Crystal	Symmetry	Functional	Volume per atom [Å³/atom]
Ag4Cu	C2/c	EAM (force field)	16.3
triclinic Os4Sb4TeS3	P1	HSE06	19.3